DFT results

* Cu [Fm-3m, cubic], unsupported 2.27-nm-thick nanosheet with (111) faces, made, conduction along [1-21] at 300 K, 11 atomic planes thick: RPBE on rescaled r2SCAN geometries (remark: not checked against measurements) ballistic conductance per unit width G/W 31.4 G₀/nm, conductance per unit cross-section in the ballistic limit 1.04 ×10¹⁵ S/m², ballistic conductance per unit area relative to bulk 0.971, conductivity normalised by its bulk value at the same constant τ 0.947
* Ag [Fm-3m, cubic], unsupported 1.19-nm-thick nanosheet with (111) faces, made, conduction along [10-1] at 300 K, 5 atomic planes thick: PBEsol + non-self-consistent spin-orbit coupling on rescaled r2SCAN geometries (remark: not checked against measurements) ballistic conductance per unit width G/W 14.0 G₀/nm, conductance per unit cross-section in the ballistic limit 0.926 ×10¹⁵ S/m², ballistic conductance per unit area relative to bulk 1.00, conductivity normalised by its bulk value at the same constant τ 0.954
* TaN [P-6m2], free-standing 1.27 nm thick (10-10) film, 10 atomic layers, unlike faces with the top one Ta-terminated, 300 K, current along [0001]: RPBE on rescaled r2SCAN geometries (remark: not checked against measurements; a slightly lower magnetic state may exist) ballistic conductance per unit width G/W 5.89 G₀/nm, conductance per unit cross-section in the ballistic limit 0.356 ×10¹⁵ S/m², ballistic conductance per unit area relative to bulk 12.7, conductivity normalised by its bulk value at the same constant τ 11.3
* RuAl [Pm-3m], free-standing 1.05 nm thick (110) film, 5 atomic layers, with 7.9 Cl atoms/nm² adsorbed in an ordered layer on the top face, 300 K, current along [1-10]: RPBE on rescaled r2SCAN geometries (remark: not checked against measurements; functionals differ widely on its moments; the adsorbed atoms are so close that they probably repel and overlap) ballistic conductance per unit width G/W 10.4 G₀/nm, conductance per unit cross-section in the ballistic limit 0.758 ×10¹⁵ S/m², ballistic conductance per unit area relative to bulk 0.571, conductivity normalised by its bulk value at the same constant τ 0.316, ballistic conductance relative to the clean film along the same crystal direction 0.836